DFT results

According to rev-vdW-DF2, Rh(cyclo[CH2CHCHCHCHCH])/Rh(111) has a d_min(Rh_ads-Rh_surf) of 2.42 Å, a shortest interfacial C–Rh bond, adsorbate C to surface Rh of 2.13 Å, a max. C-C bond length (adsorbate) of 1.52 Å and a r_max(Rh–C), adsorbate-internal bonds of 2.15 Å.